Calculated properties

crystal, space group, theory, density of states within about 0.4 eV of the Fermi level [states/eV per atom]
monoclinic Nb2AsP, "Cm, no. 8", GGA-PBE, 0.269